Computed values

Q: What does r²SCAN+rVV10 give for PuI3 [Cmcm]?
A: The single-layer total magnetization is 5 μB per formula unit, the monolayer thickness excluding van der Waals radii is 4.87 Å, the interlayer distance in the bulk crystal is 7.04 Å and the shortest interatomic distance between layers is 4.23 Å.

Q: What does r²SCAN+rVV10 give for monoclinic manganese tantalum sulfide MnTaS₄ [P2/m]?
A: The single-layer total magnetization is 3.87 μB per formula unit, the monolayer thickness excluding van der Waals radii is 2.85 Å, the lattice strain on going from bulk to free-standing monolayer is 0.0 %, the interlayer distance in the bulk crystal is 5.87 Å and the shortest interatomic distance between layers is 3.58 Å.